Simulation summary

[hybrid DFT (HSE06)] monoclinic CaAg2SiSTe3 (space group Cm, #8): calculated smallest direct gap = 2.189 eV
[PET-OMat-S (machine-learned potential)] Nb3Pd (space group Pm-3n): bulk modulus = 171 GPa
[PET-OMat-S (machine-learned potential)] MgCd2STe2 (space group C2) (remark: doubtful): volume = 28.5 Å³ per atom
[DFT-PBEsol] orthorhombic ordered TiGe0.5Si1.5 (space group Pmm2, #25): electron-phonon coupling constant λ = 0.520, electrons' mean free path at 300 K = 5.951 nm
[DFT-PBEsol] NaLa2CsTe4 (space group P2/m): bulk modulus = 27 GPa
[PET-OMAD-S (machine-learned potential)] orthorhombic RuRhPtAl3 (space group Amm2, #38): formation energy = -0.97 eV per atom
[DFT-PBEsol] Ta2MoWN4 (space group Amm2): volume = 10.3 Å³ per atom
[PET-MAD-S 1.6 (machine-learned potential)] hexagonal ZrNbAlC (space group P-6m2, #187): formation energy = -0.69 eV per atom
[PET-OMat-S (machine-learned potential)] TiTa2Mo5 (space group I4/mmm) (remark: without LO-TO splitting): highest zone-center phonon = 264 cm⁻¹
[OFR2] rhombohedral RuW2N3 (space group R32, #155): density of states within about 0.4 eV of the Fermi level = 0.513 states/eV per atom
[OFR2] MoP (space group P-6m2): density of states within about 0.2 eV of the Fermi level = 0.397 states/eV per atom, mean Fermi velocity = 6.070 10⁵ m/s
[DFT-PBEsol] tetragonal AuIn4AlTe8 (space group P-42m, #111): volume = 33.4 Å³ per atom
[PET-OMAD-S+D3(BJ) (machine-learned potential)] rhombohedral SiCl3 (space group R-3, #148): volume = 27.1 Å³ per atom
[PET-OMAD-S (machine-learned potential)] cubic MgSc2Al (space group Fm-3m, #225): volume = 20.3 Å³ per atom
[DFT (r2SCAN)] orthorhombic Ti2MnFePt4 (space group Cmmm, #65): mean distance from Mn to its 12 nearest neighbours = 2.753 Å
[DFT-PBEsol] hexagonal NaBC (space group P-6m2, #187): hole mass (harmonic mean over directions) = 0.360 m_e, shear modulus (Hill average) = 111.0 GPa, Young's modulus (Hill average) = 263.3 GPa, elastic constant C11 = 496.8 GPa, elastic constant C12 = 74.94 GPa